Within a learned potential, WTaCsO6 (P4_122) (pair: Ta W) is found to have a lowest two-atom swap energy from a machine-learned potential (MLIP-relaxed cells, no DFT relaxation) of -0.06 eV and a lowest alternative site-ordering energy with the crystal as zero, by MLIP on cells optimised with the MLIP and not DFT (smallest cells, or any cell when clearly below zero) of -4 meV atom⁻¹.

Li2MgAl20 (I4/mmm) (pair: Al Li) was studied in a learned potential, where its lowest two-atom swap energy from a machine-learned potential (MLIP-relaxed cells, no DFT relaxation) equals -0.29 eV and its lowest alternative site-ordering energy with the crystal as zero, by MLIP on cells optimised with the MLIP and not DFT (smallest cells, or any cell when clearly below zero) equals -8 meV atom⁻¹.

Ti2Cr2O7 (P2_1/c) (pair: Cr Ti) was studied in a learned potential, where its lowest two-atom swap energy from a machine-learned potential (MLIP-relaxed cells, no DFT relaxation) equals -1.09 eV and its lowest alternative site-ordering energy with the crystal as zero, by MLIP on cells optimised with the MLIP and not DFT (smallest cells, or any cell when clearly below zero) equals -32 meV atom⁻¹.

HfMgB4 (P6/mmm) (pair: Hf Mg) was studied in a learned potential, where its lowest two-atom swap energy from a machine-learned potential (MLIP-relaxed cells, no DFT relaxation) equals 0.03 eV and its lowest alternative site-ordering energy with the crystal as zero, by MLIP on cells optimised with the MLIP and not DFT (smallest cells, or any cell when clearly below zero) equals -32 meV atom⁻¹.

Al3Ga5GeO14 (P1) (pair: Al Ga) was studied in a learned potential, where its lowest two-atom swap energy from a machine-learned potential (MLIP-relaxed cells, no DFT relaxation) equals 0.01 eV and its lowest alternative site-ordering energy with the crystal as zero, by MLIP on cells optimised with the MLIP and not DFT (smallest cells, or any cell when clearly below zero) equals -1 meV atom⁻¹.

Zr2CeN4 (Pnma) (pair: Ce Zr) was studied in a learned potential, where its lowest two-atom swap energy from a machine-learned potential (MLIP-relaxed cells, no DFT relaxation) equals 0.80 eV and its lowest alternative site-ordering energy with the crystal as zero, by MLIP on cells optimised with the MLIP and not DFT (smallest cells, or any cell when clearly below zero) equals 25 meV atom⁻¹.

TaZrCaNaO6 (P2_1) (pair: Ta Zr) was studied in a learned potential, where its lowest two-atom swap energy from a machine-learned potential (MLIP-relaxed cells, no DFT relaxation) equals 0.34 eV and its lowest alternative site-ordering energy with the crystal as zero, by MLIP on cells optimised with the MLIP and not DFT (smallest cells, or any cell when clearly below zero) equals 9 meV atom⁻¹.

Zr3Si2As4 (P4/nmm) (pair: As Si) was studied in a learned potential, where its lowest two-atom swap energy from a machine-learned potential (MLIP-relaxed cells, no DFT relaxation) equals -0.70 eV and its lowest alternative site-ordering energy with the crystal as zero, by MLIP on cells optimised with the MLIP and not DFT (smallest cells, or any cell when clearly below zero) equals -31 meV atom⁻¹.